DFT results

With DFT-LDA, we obtain for a neutral Au-on-Ca antisite in Ca2AuAs (space group Immm) (under -3% of biaxial strain in the (110) plane (on the ordered crystal's own axes), 32-atom cell, from the pure elements) (remark: doubtful: it includes the strain energy of another functional's geometry) a formation energy of 2.5 eV.
Calculations on C40 Ge2Ta with DFT (PBE) (remark: doubtful: it includes the strain energy of another functional's geometry) yield a formation energy of -0.2 eV per atom.